DFT results

RhPtGe₂ (space group No. 31), (010) surface, film 16.6 angstroms in thickness
functional: optPBE-vdW
electronic density of states near the Fermi level (within about 0.2 eV): 0.430 states/eV per atom

HfNb₂Mo (space group No. 123), (110) surface, film 4.6 angstroms in thickness
functional: TM
electronic density of states near the Fermi level (within about 0.2 eV): 1.330 states/eV per atom

BaScAu (space group P4/nmm), (100) surface, 9.6 Å film
functional: BEEF-vdW
electronic density of states near the Fermi level (within about 0.2 eV): 1.514 states/eV per atom

Cu₂Ni₃Sn₂ (space group No. 8), (010) surface, film 9.7 angstroms in thickness
functional: r²SCAN
electronic density of states near the Fermi level (within about 0.2 eV): 0.650 states/eV per atom